DFT results

Formula & Space group & Functional & Result \\
\hline
monoclinic AgRhBr4 & C2/m, #12 & r2SCAN+rVV10 & energy above hull (E_hull) 42 meV/atom; cohesive energy Ec 2.97 eV per atom; volumetric mass density 5.83 g/cc \\
monoclinic La2Zn2Ga & C2/m, #12 & r2SCAN meta-GGA & ε′(633 nm) -2.3; Im(ε) at 633 nm 23 \\
C13H17BrO5S & P21 & r2SCAN+rVV10 & atomic volume 9.8 Å³/atom \\
tetragonal Zr2NiPdCu2Ga2 & P-4m2, #115 & r2SCAN meta-GGA & gallium electric field gradient (Vzz) 0.82 ×10²¹ V/m²; EFG asymmetry (Ga) 0.33; magnitude of the Ga quadrupole coupling constant 3.41 MHz; Ga NQR frequency ν_NQR (highest line) 1.73 MHz \\
tetragonal CaZnGa3 & I4mm, #107 & r2SCAN meta-GGA & bare plasma frequency ωpl 5.41 eV; r.m.s. Fermi speed 10.8 ×10⁵ m/s; product of electrical resistivity ρ and carrier mean free path λ 19.5 ×10⁻¹⁶ Ω m²; ħω_p,min 2.83 eV; largest principal value of ωp 6.32 eV; ρ × λ (best axis) 14.8 ×10⁻¹⁶ Ω m² \\
monoclinic RhIrB & P21/m, #11 & r2SCAN meta-GGA & unscreened Drude plasma frequency ħω_p 6.12 eV; smallest principal value of unscreened ħω_p 4.78 eV; plasmonic quality factor −ε1/ε2 at 633 nm 0.33; αs (opaque sample) 34 %; visible light transmission (VLT) through a 10 nm film 22 %; width of the hyperbolic region 0.00 eV \\
triclinic C12H18O7 & P-1, #2 & r2SCAN+rVV10 & nearest-neighbour C–H distance 1.09 Å; nearest-neighbour C–O distance 1.19 Å; minimum C–C interatomic distance 1.52 Å \\
orthorhombic In2HfO5 & Pnma, #62 & r2SCAN meta-GGA & bulk elastic modulus 161 GPa \\
Ta2CAs & R3m & r2SCAN meta-GGA & unscreened Drude plasma frequency ħω_p 5.90 eV; smallest principal value of unscreened ħω_p 5.72 eV; position of the lowest plasmon resonance 22.36 eV; αs (opaque sample) 44 %; visible light transmission (VLT) through a 10 nm film 27 %; width of the hyperbolic region 0.00 eV \\
tetragonal ScGa2Si & P4/mmm, #123 & r2SCAN meta-GGA & density of states at the Fermi level 0.34 per eV per atom \\
Co2FeGa & P4/mmm & r2SCAN meta-GGA & average partial charge on cobalt by Bader partitioning -0.27 e; average partial charge on iron by Bader partitioning 0.34 e; average partial charge on gallium by Bader partitioning 0.20 e \\
tetragonal La5Ir2Sn & I4/mcm, #140 & r2SCAN meta-GGA & atomic volume 29.4 Å³/atom \\